With DFT-r2SCAN, we obtain for TiMo<sub>2</sub>SnS<sub>8</sub> in C2/m, #12 a mean nearest-neighbour (NN) distance of molybdenum for a coordination number of 6 of 2.421 Å. Calculations on TaC in Amm2, #38 with DFT-PBEsol yield a lattice constant a of 2.862 Å, a lattice constant b of 3.025 Å, a unit cell dimension c of 5.239 Å, a mass per unit volume of 14.13 g/cm^3, an average distance from each atom to its closest neighbor of 2.258 Å and a mean nearest-neighbour (NN) distance of carbon for a coordination number of 6 of 2.258 Å. Experimentally, TaC (cubic, Fm-3m) has a density of 14.5 g/cm³ (293 K). Calculations on Cd substituting for Hg in potarite (PdHg) in P4/mmm (1 in 16) with DFT-PBEsol yield a substitutional energy of -0.4 eV. Calculations on the (110) surface of CsCl-type SiRu in Pm-3m (6.2 Å film) with revPBE yield a near-Fermi-level density of states (DOS, window half-width ≈ 0.2 eV) of 0.512 states/eV per atom.